{"formula": "AsS2", "sg": "C2", "xc": "r²SCAN+rVV10", "bulk modulus K [GPa]": 21}
{"formula": "La2CoGa2", "sg": "P-1", "xc": "r²SCAN", "bulk modulus K [GPa]": 53}
{"formula": "monoclinic Sc6Si2Se3S", "sg": "C2/m, monoclinic", "xc": "r²SCAN", "bulk modulus K [GPa]": 86}
{"formula": "orthorhombic HfZrAl2", "sg": "Amm2, orthorhombic", "xc": "r²SCAN", "bulk modulus K [GPa]": 120}
{"formula": "Ca8Ga2Si", "sg": "C2/m", "xc": "r²SCAN", "bulk modulus K [GPa]": 28}
{"formula": "monoclinic Ca4EuO(BO3)3 (EuCOB)", "sg": "Cm, monoclinic", "xc": "r²SCAN", "bulk modulus K [GPa]": 105}
{"formula": "Sc11Sb3O24", "sg": "P1", "xc": "r²SCAN", "bulk modulus K [GPa]": 183}
{"formula": "ScVFe", "sg": "Imma", "xc": "r²SCAN", "bulk modulus K [GPa]": 100}
{"formula": "Bi7O5F11", "sg": "C2", "xc": "r²SCAN", "bulk modulus K [GPa]": 65}
{"formula": "Ti4Rh2In5", "sg": "P2/m", "xc": "r²SCAN", "bulk modulus K [GPa]": 108}
{"formula": "monoclinic Y4SnPS2", "sg": "P2/m, monoclinic", "xc": "r²SCAN", "bulk modulus K [GPa]": 78}
{"formula": "TiPd6Pt", "sg": "P4/mmm", "xc": "r²SCAN", "bulk modulus K [GPa]": 201}